Simulation summary

compound, symmetry, case, theory, mean atomic volume [Å^3/atom]
PbGe2SiO8, No. 35, -, PET-OMAD-S (machine-learned potential), 10.1
strontium hafnium oxide, No. 221, P = 20 GPa, PET-OMat-S (machine-learned potential), 12.8
ilmenite-type MgSnO3, R-3, -, MACE-MPA-0 (machine-learned potential), 11.7
Nb3W3Zn4, No. 38, -3.6% biaxial strain parallel to (010), PBE, 15.1